Calculated properties

C₂H₁₂F₆N₂Si (space group C2/c, monoclinic); r²SCAN+rVV10; E_form -1.31 eV atom⁻¹
CuRbSe₂Zn (space group Cmme, orthorhombic); r²SCAN+rVV10; E_form -0.81 eV atom⁻¹
B₄ScTi (space group P6/mmm, hexagonal); r2SCAN meta-GGA; E_form -1.01 eV atom⁻¹
Nb₂O₆Pb (space group R3, rhombohedral); r2SCAN meta-GGA; E_form -2.60 eV atom⁻¹
HfPt₂Sc₃ (space group Pmc2₁, orthorhombic); r2SCAN meta-GGA; E_form -0.99 eV atom⁻¹
BaFP (space group Cmcm, orthorhombic); r2SCAN meta-GGA; E_form -2.57 eV atom⁻¹
CdCl₉Cs₃Mn₂ (space group P3̄m1, trigonal); r²SCAN+U+rVV10; E_form -1.92 eV atom⁻¹
BeHgTe₂ (space group Pmc2₁, orthorhombic); r²SCAN+rVV10; E_form -0.28 eV atom⁻¹
Cs₂KTaTe₄ (space group I4̄2m, tetragonal); r²SCAN+rVV10; E_form -0.96 eV atom⁻¹
LiCu3ZrSe4 (space group P-43m); r2SCAN meta-GGA; E_form -0.83 eV atom⁻¹
BeS₂Zn (space group R3m, rhombohedral); r2SCAN meta-GGA; E_form -1.05 eV atom⁻¹
ScRh3Ga2 (space group Cmmm); r2SCAN meta-GGA; E_form -0.91 eV atom⁻¹